Calculations on Bi3V3N8 [Pm] (under uniaxial strain of -2.4% in the [100] direction) with DFT (PBE) yield a longest distance from Bi to its first shell of neighbours of 2.315 Å and a mean transverse strain of 0.545 %.
Calculations on Bi2FeAlO6 [Pmm2] (+1% biaxial strain in the (001) plane) with rev-vdW-DF2 (remark: not the ground state) yield a longest distance from Bi to its first shell of neighbours of 2.335 Å and a strain normal to the (001) plane of -1.204 %.